crystal	system	theory	remark	result
near-interface Si dangling bond (back bonds: 2 Si, 1 O) in a HfO₂/SiO₂/Si(001) stack	0.6 Å into the Si from interface 1, the upper (001) face of Si against SiO2, total charge 0, reaction: Si• + HF → Si-F + H	LC-ωPBE	one path at one site in one model; the molecule starts bonded to another atom; the released atom ends up bonded, not free; not checked against measurements	energy of the initial state relative to the neutral dangling bond alone and HF in the gas -0.83 eV
Si dangling bond back-bonded to three O atoms near the SiO₂/Si(110) interface	4.3 Å into the amorphous SiO2 from interface 2, total charge 0, reaction: Si• + HF → Si-F + H	RPBE	one path at one site in one model; the released atom ends up bonded, not free; may include a change elsewhere in the stack; the reactants have a lower arrangement; not checked against measurements	energy of the initial state relative to the neutral dangling bond alone and HF in the gas 0.57 eV
•Si≡O_3 centre near the polar-face 4H-SiC/SiO₂ interface	4.6 Å into the amorphous SiO2 from interface 1, the Si face, (0001), of 4H-SiC against SiO2, total charge 0, reaction: Si• + HF → Si-F + H	RPBE	one path at one site in one model; the released atom ends up bonded, not free; an end point may not be fully relaxed; the reactants have a lower arrangement; not checked against measurements	energy of the initial state relative to the neutral dangling bond alone and HF in the gas 0.07 eV
Ge DB backed by three Ge atoms near the Ge(001)/GeO₂ interface	0.9 Å into the Ge from interface 1, total charge 0, reaction: Ge• + HF → Ge-F + H	hybrid DFT (HSE06)	one path at one site in one model; not checked against measurements	energy of the initial state relative to the neutral dangling bond alone and HF in the gas -0.09 eV; energy of the final state relative to the neutral dangling bond alone and HF in the gas 1.75 eV; reaction energy from separated reactants to separated products 1.66 eV
a Si dangling bond (backed by two O and one Si) near the interface of SiO2 on Si0.75Ge0.25(110) strained to Si	1.4 Å into the amorphous SiO2 from interface 1, total charge 0, reaction: Si• + HF → Si-F + H	hybrid DFT (HSE06)	one path at one site in one model; not checked against measurements	energy of the initial state relative to the neutral dangling bond alone and HF in the gas 0.44 eV; energy of the transition state relative to the neutral dangling bond alone and HF in the gas 1.30 eV; energy of the final state relative to the neutral dangling bond alone and HF in the gas -0.51 eV; reaction energy from separated reactants to separated products -0.57 eV
Ge-centred dangling bond with Si₂Ge back-bonds near the SiO₂/Si₀.₂₅Ge₀.₇₅(001) interface with Si₀.₂₅Ge₀.₇₅ at its own relaxed lattice constant	1.4 Å into the Si0.25Ge0.75 from interface 1, total charge 0, reaction: Ge• + HF → Ge-F + H	HISS	one path at one site in one model; the released atom ends up bonded, not free; not checked against measurements	energy of the initial state relative to the neutral dangling bond alone and HF in the gas -0.16 eV; energy of the transition state relative to the neutral dangling bond alone and HF in the gas 1.74 eV; energy of the final state relative to the neutral dangling bond alone and HF in the gas 0.27 eV; reaction energy from separated reactants to separated products 1.29 eV
Ge DB backed by three Ge atoms near the Ge(001)/SiO₂ interface	0.7 Å into the Ge from interface 1, total charge 0, reaction: Ge• + HF → Ge-F + H	hybrid DFT (HSE06)	one path at one site in one model; the released atom ends up bonded, not free; an end point may not be fully relaxed; not checked against measurements	energy of the initial state relative to the neutral dangling bond alone and HF in the gas -0.10 eV; energy of the transition state relative to the neutral dangling bond alone and HF in the gas 1.76 eV; energy of the final state relative to the neutral dangling bond alone and HF in the gas 0.59 eV; reaction energy from separated reactants to separated products 1.42 eV
a Si dangling bond (backed by three O) near the interface of SiO2 on Si0.5Ge0.5(001) strained to Si	3.6 Å into the amorphous SiO2 from interface 2, total charge 0, reaction: Si• + HF → Si-F + H	r²SCAN+rVV10	one path at one site in one model; the released atom ends up bonded, not free; not checked against measurements	energy of the initial state relative to the neutral dangling bond alone and HF in the gas -0.58 eV; reaction energy from separated reactants to separated products -1.10 eV
Si dangling bond back-bonded to three N atoms near the interface of Si₃N₄ on the polar faces of GaN	1.0 Å into the amorphous Si3N4 from interface 2, the N face, (000-1), of GaN against Si3N4, total charge 0, reaction: Si• + HF → Si-F + H	hybrid DFT (HSE06)	one path at one site in one model; the released atom ends up bonded, not free; not checked against measurements	energy of the initial state relative to the neutral dangling bond alone and HF in the gas -0.09 eV; energy of the transition state relative to the neutral dangling bond alone and HF in the gas 0.18 eV; reaction energy from separated reactants to separated products -0.65 eV
Si(001)/Si₄O₅N₂ system	Si dangling bond (backed by three Si, a centre of the Pb family) near the interface, 0.9 Å into the Si from interface 1, total charge 0, reaction: Si• + HF → Si-F + H	HISS	one path at one site in one model; the released atom ends up bonded, not free; an end point may not be fully relaxed; the path dips below its start; not checked against measurements	energy of the initial state relative to the neutral dangling bond alone and HF in the gas 0.73 eV
Si(001)/Si₂N₂O system	Si dangling bond (backed by three Si, a centre of the Pb family) near the interface, 0.8 Å into the Si from interface 1, total charge 0, reaction: Si• + HF → Si-F + H	hybrid DFT (HSE06)	one path at one site in one model; the released atom ends up bonded, not free; an end point may not be fully relaxed; the path dips below its start; not checked against measurements	energy of the initial state relative to the neutral dangling bond alone and HF in the gas 0.42 eV
Ga dangling bond back-bonded to three N atoms near the interface of SiO₂ on the polar faces of Al₀.₂₅Ga₀.₇₅N	0.6 Å into the Al0.25Ga0.75N from interface 1, the metal face, (0001), of Al0.25Ga0.75N against SiO2, total charge 0, reaction: Ga• + HF → Ga-F + H	RPBE	one path at one site in one model; the released atom ends up bonded, not free; an end point may not be fully relaxed; not checked against measurements	energy of the initial state relative to the neutral dangling bond alone and HF in the gas -0.13 eV; reaction energy from separated reactants to separated products 0.14 eV
threefold-coordinated Ga with a dangling bond, bonded to two As and one O, near the interface of Al₂O₃ on the Ga-terminated GaAs(001) surface	0.5 Å into the GaAs from interface 2, the lower cation-terminated (001) face of GaAs against Al2O3, total charge 0, reaction: Ga• + HF → Ga-F + H	hybrid DFT (HSE06)	one path at one site in one model; the released atom ends up bonded, not free; not checked against measurements	energy of the initial state relative to the neutral dangling bond alone and HF in the gas 0.26 eV; energy of the transition state relative to the neutral dangling bond alone and HF in the gas 0.35 eV; energy of the final state relative to the neutral dangling bond alone and HF in the gas -1.05 eV; reaction energy from separated reactants to separated products 0.51 eV
interfacial Si dangling bond with two Si and one Ge neighbours at HfO₂/SiO₂ on Si₀.₇₅Ge₀.₂₅(001) coherently strained to Si	0.4 Å into the Si0.75Ge0.25 from interface 1, the upper (001) face of Si0.75Ge0.25 against SiO2, total charge 0, reaction: among the atoms of Si• + HF, a step that breaks Ge-Si, Hf-F and O-H and forms Si-F and Si-H	LC-ωPBE	one path at one site in one model; not checked against measurements	energy of the initial state relative to the neutral dangling bond alone and HF in the gas -1.85 eV; energy of the final state relative to the neutral dangling bond alone and HF in the gas -0.88 eV; reaction energy from separated reactants to separated products 0.09 eV
DB_In (back bonds to 2 As + 1 O) near the HfO₂/InAs interface on the In-terminated (001) face of InAs	0.3 Å into the InAs from interface 1, the upper cation-terminated (001) face of InAs against HfO2, total charge 0, reaction: In• + HF → In-F + H	HISS	one path at one site in one model; the start was held apart, and is no minimum; the released atom ends up bonded, not free; the path dips below its start; not checked against measurements	energy of the initial state relative to the neutral dangling bond alone and HF in the gas 0.00 eV
Si DB backed by three Si atoms near the Si(001)/Al₂O₃ interface	0.9 Å into the Si from interface 1, the upper (001) face of Si against Al2O3, total charge 0, reaction: Si• + HF → Si-F + H	HISS	one path at one site in one model; the start was held apart, and is no minimum; the released atom ends up bonded, not free; the path dips below its start; not checked against measurements	energy of the initial state relative to the neutral dangling bond alone and HF in the gas -0.21 eV